{"formula": "amorphous InGaZnO4 surface at a coverage of 6.9 OH per nm²", "case": "In atom (in C10H14InO4; bonded to 4 O, and to 2 O of the surface) of the adsorbed product of the step O-H* + In(acac)3 → O-In(acac)2* + Hacac, coverage 0.86 × 10¹⁴ cm⁻²", "xc": "r²SCAN+rVV10", "remark": "one small patch, and a learned potential made the glass; the surface is metastable, as it has a lower form; the product may have lower forms", "shortest bond length In-O [Å]": 2.11, "longest bond length In-O [Å]": 2.19, "shortest bond length In-O (to the surface) [Å]": 2.09, "longest bond length In-O (to the surface) [Å]": 2.21, "height above the adsorbate-free surface's top heavy atom [Å]": 0.9}
{"formula": "hydroxylated bixbyite In2O3(111) surface with 3.4 bridging OH groups per nm²", "case": "surface In atom (bonded to 5 O; 1.3 Å below the surface's top heavy atom; one of 3 alike)", "xc": "r²SCAN+rVV10", "shortest bond length In-O [Å]": 2.11, "longest bond length In-O [Å]": 2.33}